Simulation summary

YAgSnTe3 (100) (space group P2_1/m), 8.5 Å film by r²SCAN -> surface energy 0.3 J/m²